DFT results

TiO2 (anatase, 16 f.u.) with Sb on 1 of the Ti sites and N on 1 of the O sites, lowest arrangement found, stress-free, space group Pm, the ideal anatase cell's axes a ≤ b by DFT (PBEsol) (remark: not checked against measurements) => a-axis lattice constant 3.778 Å, b-axis length 3.786 Å, unit cell parameter c 9.629 Å, formula-unit volume 34.43 Å3, maximum absolute deviation of the lattice angles α, β, γ from 90° 0.1 degrees
α-cristobalite SiO2(101) surface with 4.9 single silanol groups per nm², band of the skeletal bend at C bonded to O and Ru (mixed with the skeletal bend at Ru bonded to six C and O; bend of OH bonded to Ru and Si; the 3rd highest in wavenumber of 3 such; one mode per cell) at the reacting site after the step Ru(chd)(CO)3 → Ru(chd)(CO)2* + CO (chd = 1,3-cyclohexadiene), 1.6 nm² cell by rev-vdW-DF2 (remark: not checked against measurements; the product may have lower forms; less sure, as it couples to atoms that were held) => integrated IR absorption intensity per cell, polarised along the surface normal 6.0 km/mol
bare Ru(0001), C atom (in CH3; bonded to 3 H, and to 3 Ru of the surface; one of 3 alike) of the adsorbed product of the step AlMe2* → AlMe* + Me* (earlier: AlMe3 monomer dissociates at its bond to Me), coverage 0.99 per nm² by RPBE ΔSCF on r2SCAN+rVV10 geometries (remark: its lab check passed, but had no case like this; one Me had left the Al atom beforehand, which the equation doesn't show; the product may have lower forms) => C 1s core-level binding energy (CLBE, Fermi-level reference, aligned to one measured peak) 284.29 eV
SiH3 adsorbate on the NiSi(111) slab with mixed Ni–Si termination and a pre-existing Cl adlayer of 6.9 atoms/nm², 1.16 nm² cell by RPBE//rev-vdW-DF2 (remark: the same calculation in rev-vdW-DF2 missed its lab check on clean surfaces) => formation energy ΔE_f with respect to gaseous SiH4 and H2 0.28 eV, change in E_ads with respect to the pristine surface (positive = less strongly bound) 0.81 eV
gas-phase abstraction by OH from the iridium dicarbonyl Ir(EtCp)(CO)2, yielding Ir(cyclo[C(CHCH3)CHCHCHCH])(CO)2 and H2O by ωB97X-D3(BJ) => Hirshfeld charge of Ir in the first product 0.05 e, length of the newly formed O–H bond in the second product 0.96 Å, Mayer bond index for the O-H bond formed in the second product 1.00, net charge on O in the second product from Hirshfeld population analysis -0.33 e
clean monoclinic HfO2(001) surface, surface Hf atom (bonded to 4 O, and to 2 O of the adsorbate; 0.8 Å below the adsorbate-free surface's top heavy atom) beside intact adsorbed CoCp(CO)2, coverage 0.95 per nm² by r2SCAN on r2SCAN+rVV10 geometries (remark: the surface is metastable, as it has a lower form; a bond of the surface opens; less sure, as electrons probably drifted into a level that the hole pulls down) => net Bader charge of the core-ionized hafnium atom, core-hole charge included 2.73 e
Y- and Mo-codoped o-Hf0.5Zr0.5O2 (Pca2₁), Y at 12.5% and Mo at 6.25% of the cation sublattice, stress-free, one quasi-random Hf13Zr13Y4Mo2O64 cell by DFT (PBEsol) (remark: not checked against measurements) => a-axis lattice constant 5.279 Å, b-axis lattice constant 5.068 Å, c lattice parameter 5.087 Å
hexagonal La2O3 (space group P-3m1), Hf on La's site next to interstitial H, charge -1, spin 1/2, about Cs symmetry, nucleus: H with 1 Hf at 2.10 Å and 4 La at 2.53 to 2.90 Å, part of the defect, 5.99 Å from the atom with the most spin by DD-PBE0 on HSE06 geometries (remark: a lower, rearranged state exists; the cell is far too small for this state) => A_iso(¹H) 4.11 MHz, ¹H dipolar hyperfine coupling T (A∥ = a_iso + 2T) 0.36 MHz, Voronoi spin population of the atom 0.002 electrons